WC run on Tl3AsSe3 (R3m), ε_biax = -2% in the (10-10) plane finished: directionally averaged hole effective mass (harmonic mean) = 0.450 m₀, energy relative to the unstrained structure = 2.782 meV/atom, mean in-plane normal stress in the tension-positive convention = -0.846 GPa
DFT-PBE run on Li4Hf2SiGeO10 (P-4m2) (remark: doubtful) finished: directionally averaged hole effective mass (harmonic mean) = 2.117 m₀
optB88-vdW run on BN (P63/mmc), +3.6% biaxial strain in the (0001) plane (remark: doubtful) finished: directionally averaged hole effective mass (harmonic mean) = 1.236 m₀
DFT-PBE run on NaI (Fm-3m), ε_biax = -1% in the (111) plane finished: directionally averaged hole effective mass (harmonic mean) = 0.821 m₀, energy relative to the unstrained structure = 0.603 meV/atom, mean in-plane normal stress in the tension-positive convention = -0.278 GPa